Calculated properties

Within HISS+SOC, the (100) surface plane of CaPtAuAl2 intermetallic (P4/nmm, no. 129) (t_film = 6.4 Å) is found to have a work function of 3.97 eV.